When V_In^{0} in spinel zinc indate (28 atoms per supercell, pure elements as reference) is calculated with PET-OMat-S (machine-learned potential), the defect formation energy is 7.66 eV. When Zn_i^{0} in ordered Cd0.25Zn0.75O (P3m1) (32 atoms per supercell, pure elements as reference) is calculated with GGA-PBEsol, the defect formation energy is 1.45 eV. When H_i^{0} in SnPb2Se3 (P2/m) (24 atoms per supercell, pure elements as reference) is calculated with PET-OMAD-S (machine-learned potential), the defect formation energy is 0.88 eV. When V_Lu^{0} in spinel CdLu2Se4 (28 atoms per supercell, pure elements as reference) is calculated with GGA-PBEsol (remark: doubtful), the defect formation energy is 7.89 eV. We ran MEAM (force field) on a neutral Ag vacancy (site 2 of 2) in 4H-Ag (P63/mmc) (36-atom cell, from the pure elements) and found that its defect formation energy is 0.95 eV. When a neutral N vacancy (site 1 of 6) in In5AlN6 (P3m1) (36-atom cell, from the pure elements) is calculated with LDA (remark: doubtful: it includes the strain energy of another functional's geometry), the defect formation energy is 2.34 eV. We ran LDA on V_Ge^{0} (next to 3 Ge and 1 Si) in Ge3Si2C (P3m1) (24 atoms per supercell, pure elements as reference) and found that its defect formation energy is 1.41 eV. We ran SevenNet-0 (machine-learned potential) on Mo_V^{0} in VMoS2Te2 (P3m1) (24 atoms per supercell, pure elements as reference) (remark: doubtful: it includes the strain energy of another functional's geometry) and found that its defect formation energy is 0.23 eV. We ran GGA-PBEsol on V_N^{0} in ordered Zr0.5Ti0.5N (P3m1) (36 atoms per supercell, pure elements as reference) (remark: doubtful: it includes the strain energy of another functional's geometry) and found that its defect formation energy is 3.65 eV. When V_Cu^{0} in CuZrSiAs (P4/nmm) (32 atoms per supercell, pure elements as reference) is calculated with GGA-PBEsol, the defect formation energy is 0.13 eV. When a neutral N vacancy in Ti2CN (R-3m) (28-atom cell, from the pure elements) is calculated with GGA-PBE (remark: doubtful: it includes the strain energy of another functional's geometry), the defect formation energy is 2.28 eV. We ran WC on a neutral Te-on-Pb antisite in rock-salt PbTe (Fm-3m) (32-atom cell, Te-rich) (remark: doubtful: it includes the strain energy of another functional's geometry) and found that its defect formation energy is 0.89 eV. When V_Hf^{0} in Ta2HfSi6 (C222) (36 atoms per supercell, pure elements as reference) is calculated with GGA-PBEsol, the defect formation energy is 4.05 eV. We ran r²SCAN on In_As^{0} (site 2 of 2) in AlIn4P3As2 (Cm) (30 atoms per supercell, pure elements as reference) (remark: doubtful: it includes the strain energy of another functional's geometry) and found that its defect formation energy is 2.53 eV. We ran LDA on V_N^{0} in ordered Hf0.5Ti0.5N (P-6m2) (36 atoms per supercell, pure elements as reference) (remark: doubtful: it includes the strain energy of another functional's geometry) and found that its defect formation energy is 4.27 eV. We ran GGA-PBEsol on a neutral Cd-on-Ag antisite in MgAg2Cd (Fm-3m) (32-atom cell, from the pure elements) and found that its defect formation energy is 0.21 eV. We ran GGA-PBEsol on V_Y^{0} (site 2 of 2) in AlScYN3 (P1) (24 atoms per supercell, pure elements as reference) (remark: doubtful: it relaxed to a cell whose proportions differ from the given one's by over 8%) and found that its defect formation energy is 8.33 eV. When V_N^{0} (site 2 of 5) in GaIn2Sc2N5 (R3m) (30 atoms per supercell, pure elements as reference) is calculated with LDA, the defect formation energy is 3.30 eV. We ran r²SCAN on a neutral Cu vacancy in AgCuPO4 (P21/c) (28-atom cell, from the pure elements) (remark: doubtful: the cells may be in different spin or electronic states, so their differences needn't come from the stated change) and found that its defect formation energy is 1.20 eV. We ran r²SCAN on In_i^{0} in ordered In0.375Al0.625P (Cm) (32 atoms per supercell, pure elements as reference) (remark: doubtful: it includes the strain energy of another functional's geometry) and found that its defect formation energy is 5.15 eV. We ran PET-MAD-S 1.6 (machine-learned potential) on In_P^{0} in rock-salt indium monophosphide (indium-rich, 32 atoms/cell) and found that its defect formation energy is 0.60 eV. When V_Sc^{0} in Sc2Ge2Te5 (P-3m1) (36 atoms per supercell, pure elements as reference) is calculated with SevenNet-l3i5 (machine-learned potential) (remark: doubtful: it includes the strain energy of another functional's geometry), the defect formation energy is 3.84 eV. We ran PBEsol+D3 on a neutral O interstitial in PbFCl-type CaFBr (P4/nmm) (24-atom cell, from the pure elements) (remark: doubtful: it includes the strain energy of another functional's geometry) and found that its defect formation energy is 0.51 eV. We ran PET-OMat-S (machine-learned potential) on V_Al^{0} in AlPdY (P31m) (27 atoms per supercell, pure elements as reference) and found that its defect formation energy is 1.62 eV. We ran LDA on a neutral Li-on-Y antisite in Li2Y (Fd-3m) (24-atom cell, Y-rich) and found that its defect formation energy is -0.13 eV. When B_i^{0} in Re2N (P63/mmc) (nitrogen-rich, 24 atoms/cell) is calculated with GGA-PBEsol (remark: doubtful), the defect formation energy is 2.25 eV. When V_Ni^{0} in NiPtFeMn (P4mm) (32 atoms per supercell, pure elements as reference) is calculated with r²SCAN (remark: doubtful: it includes the strain energy of another functional's geometry), the defect formation energy is 1.52 eV. We ran GGA-PBE on V_Sr^{0} in ordered Ba0.75Sr0.25 (Fm-3m) (barium-rich, 32 atoms/cell) (remark: doubtful: it includes the strain energy of another functional's geometry) and found that its defect formation energy is 2.25 eV. When Ta_W^{0} in WTa3N4 (P-6m2) (32 atoms per supercell, pure elements as reference) is calculated with PET-MAD-S 1.6 (machine-learned potential), the defect formation energy is -2.66 eV. We ran r²SCAN on Sn_Zn^{0} in Sn2ZnCdO6 (R3) (40 atoms per supercell, pure elements as reference) (remark: doubtful) and found that its defect formation energy is 1.94 eV. We ran LDA on Pt_Hf^{0} in PtHfS2Se2 (Pm) (24 atoms per supercell, pure elements as reference) (remark: doubtful: it includes the strain energy of another functional's geometry) and found that its defect formation energy is 3.46 eV. We ran MACE-MPA-0 (machine-learned potential) on Te_Ge^{0} (site 1 of 2) in GeBiSbTe4 (C2/m) (42 atoms per supercell, pure elements as reference) (remark: doubtful: it includes the strain energy of another functional's geometry) and found that its defect formation energy is 0.58 eV.